{"formula": "Sr3MgP", "sg": "Pm-3m", "case": "Sb substituting for P, 1 in 8", "xc": "v2-sregTM", "electronic density of states near the Fermi level (within about 0.4 eV) [states/eV per atom]": 0.887}
{"formula": "CuHg2GaTe2S2", "sg": "C2", "xc": "DFT (PBEsol)", "mixing energy relative to CuHg2GaS4 and CuHg2GaTe4 in the I-42m structure [meV/atom]": 18.36}
{"formula": "Rh2PtSn", "sg": "P4/mmm", "xc": "r2SCAN+SOC", "electronic density of states near the Fermi level (within about 0.4 eV) [states/eV per atom]": 0.782}
{"formula": "Bi2CuO4", "sg": "I4/mmm", "case": "Al substitutional on Cu, substituted fraction x = 1/5", "xc": "DFT (PBEsol)", "electronic density of states near the Fermi level (within about 0.4 eV) [states/eV per atom]": 0.101}
{"formula": "CoNi2Cu3", "sg": "Pm", "xc": "PET-OMat-S (machine-learned potential)", "average volume per atom [Å³/atom]": 11.2}
{"formula": "V2Mn3Ru3", "sg": "R3m", "xc": "OFR2", "remark": "doubtful", "electronic density of states near the Fermi level (within about 0.4 eV) [states/eV per atom]": 0.745, "degree of spin polarisation around EF [%]": 48.60, "highest spin moment of any atom [Bohr magnetons]": 3.483}
{"formula": "ordered Cd2Se0.5S0.5Po", "sg": "I-4", "xc": "WC", "average volume per atom [Å³/atom]": 31.7}
{"formula": "TaH2", "case": "thin (111)-oriented layer, roughly 10 angstroms thick", "xc": "DFT (PBEsol)", "remark": "doubtful: the average over energy may be far from the value at the Fermi level itself, and can even change the other way", "electronic density of states near the Fermi level (within about 0.2 eV) [states/eV per atom]": 0.448}